{"formula": "orthorhombic Ni2PPd(112) surface", "sg": "Cmcm, No. 63", "case": "non-spin-polarized", "xc": "DFT (r2SCAN)", "work function φ [eV]": 4.93}
{"formula": "monoclinic As2Gd3Te", "sg": "C2/m, No. 12", "xc": "DFT (r2SCAN)", "remark": "the magnetic order is undecided", "highest magnetic moment on any atom [Bohr magnetons]": 7.04, "μ_0M [T]": 0.00, "magnitude of the spin polarization at the Fermi level [%]": 0.00, "energy gain of the FM state over the most stable alternative spin configuration [meV per magnetic atom]": -12}